Computed values

RbAlTi2O6 (C2/c) by r2SCAN → average QTAIM atomic volume of Rb 25.2 Å^3, average QTAIM atomic volume of Al 3.6 Å^3, average QTAIM atomic volume of Ti 7.9 Å^3, average QTAIM atomic volume of O 17.6 Å^3